Computed values

1. C12H14N2NiO8 (space group P-1): r²SCAN+rVV10 mean Bader charge on nitrogen atoms -1.31 e, mean Bader charge on hydrogen atoms 0.42 e, mean Bader charge on nickel atoms 1.34 e, mean Bader charge on carbon atoms 0.46 e, mean Bader charge on oxygen atoms -1.26 e
2. Y4Co (space group Fdd2): DFT-r2SCAN Fermi-level DOS projected onto Y 4d orbitals (per eV per Y atom) 0.87, Fermi-level DOS projected onto Co 3d orbitals (per eV per Co atom) 0.43
3. Ce3NpRb3S8 (space group R-3m, rhombohedral): r²SCAN+rVV10 size of the spin moment per cerium atom with spin-orbit interaction included 0.94 μ_B, size of the spin moment per neptunium atom with spin-orbit interaction included 2.86 μ_B, net spin moment μS from a spin-orbit calculation 5.83 μB per formula unit
4. Zr3S (space group Cmcm): DFT-r2SCAN (remark: metallic, and in good metals electrons carry most of the heat) electronic thermal conductivity LσT at 300 K (Wiedemann–Franz) 11 W/(m K), ratio of bulk to shear moduli (K/G) 2.10, speed of longitudinal sound waves 5.58 km/s, speed of sound (transverse waves) 3.01 km/s, average sound speed v_avg 3.36 km/s, Debye temperature (ΘD) 371 K, minimum lattice thermal conductivity κ_min 0.89 W/(m K)